First-principles data

According to HSE, AlGa4NP4 (P1) has a calculated electronic band gap of 2.35 eV. At the LDA level, TiSn2SSe5 (P3m1) (remark: doubtful: the gap is so narrow that the bands may be inverted) shows a conduction-band effective mass of 0.55 m0.